compound  space group  system  theory  surface formation energy [J/m²]
(100) In4GaAs5 surface  I-4  t_film = 9.5 Å  PBEsol  0.77
TiMnRhGe  F-43m  (110) surface, 10.5 Å film  PBEsol  2.19